DFT results

When a (001) slab of TiRuSi (titanium ruthenium silicide) [Pnma] (14.5 Å thick film) is calculated with r2SCAN, the density of states within about 0.2 eV of the Fermi level is 0.744 states/eV per atom.

We ran PBEsol on rock-salt NiO (remark: not the ground state; doubtful) and found that its density of states within about 0.2 eV of the Fermi level is 0.842 states/eV per atom and its mean Fermi velocity is 3.606 10⁵ m/s.

When a (100)-oriented AlCu<sub>2</sub>N<sub>2</sub>I surface [I-4m2] (5.7 Å thick film) is calculated with PBE, the density of states within about 0.2 eV of the Fermi level is 0.493 states/eV per atom.

We ran PBEsol on a (110) slab of Pt-Pd-Au-In compound PtPdAuIn [Pmm2] (7.1 Å thick film) and found that its density of states within about 0.2 eV of the Fermi level is 0.350 states/eV per atom.

We ran LDA on CoFeTe2 [P-4m2, No. 115] and found that its density of states within about 0.2 eV of the Fermi level is 0.738 states/eV per atom, its mean Fermi velocity is 2.740 10⁵ m/s, its shear modulus (Hill average) is 29.32 GPa, its Young's modulus (Hill average) is 73.77 GPa, its elastic constant C11 is 103.0 GPa and its elastic constant C12 is 40.56 GPa.

We ran PBE on a (101) slab of CuO (copper oxide) [P4<sub>2</sub>/mmc] (5.1 Å thick film) and found that its density of states within about 0.2 eV of the Fermi level is 0.665 states/eV per atom.

When the Fe-Pd compound FePd [R-3m] is calculated with LDA, the density of states within about 0.2 eV of the Fermi level is 0.853 states/eV per atom, the mean Fermi velocity is 3.876 10⁵ m/s, the spin polarisation near the Fermi level is -68.21 % and the largest spin moment on one atom is 2.822 μB. Experiment gives FePd (CuAuI type, P4/mmm) an ordered moment of 2.85 μB (for Fe).

We ran PBEsol on CoNiAl2 [P4/mmm] and found that its density of states within about 0.2 eV of the Fermi level is 0.549 states/eV per atom and its mean Fermi velocity is 3.922 10⁵ m/s.